crystal & system & functional & remark & Sn 3d5/2 BE shift referenced to Sn bonded to 4 N in the free tetrakis(dimethylamino)tin molecule [eV] \\
\hline
OH-covered β-Ga$_{2}$O$_{3}$(010) (terminal hydroxyl density 5.8 nm⁻², bridging hydroxyl density 5.8 nm⁻²) & Sn atom (in C4H12N2Sn; bonded to 2 N, and to 4 O of the surface) of the adsorbed product of the step O-H* + O-Sn(NMe2)3* → (O)2Sn(NMe2)2* + HNMe2 (earlier: Sn(NMe2)4 binds at O-H and loses NMe2 as HNMe2), 0.73 nm⁻² coverage & PBEsol ΔSCF on r²SCAN+rVV10 geometries & not checked against measurements; the product may have lower forms & -0.48 \\